DFT results

amorphous SiO2 with 4.1 OH per nm², etch step (*O)SiF3 + HF(g) + HF(g) → *OH + HF(g) + SiF4(g) (HF breaking the last Si-O back bond, with a second HF as the proton's relay; once the site has reacted with 1 HF), at a site where one Si atom starts bonded to F at 1.56, F at 1.57, F at 1.57, O at 1.59 Å, 1.45 nm² cell; ωB97M-V//r2SCAN+rVV10 (remark: not checked against measurements; one patch of a glass that a learned potential made; one site of one small amorphous model; the surface is metastable, as it has a lower form); coadsorption energy of the two molecules before reaction (negative = bound) -1.16 eV; energy of the separated products relative to the separated reactants -0.12 eV; reaction energy before product desorption, relative to the separated reactants -0.99 eV; total desorption energy of both gaseous products 0.87 eV
Si(111), with one H on each top Si atom, etch step (*Si)3SiF + HF(g) + HF(g) → (*Si)2SiF2 + *SiH + HF(g) (HF breaking the Si-Si back bond, with a second HF as the proton's relay), 1.15 nm² cell; ωB97M-V//r2SCAN+rVV10 with a CCSD(T) cluster correction (remark: not checked against measurements); coadsorption energy of the two molecules before reaction (negative = bound) -0.62 eV; energy of the separated products relative to the separated reactants -0.54 eV; reaction energy before product desorption, relative to the separated reactants -0.76 eV; desorption energy of the product molecule 0.22 eV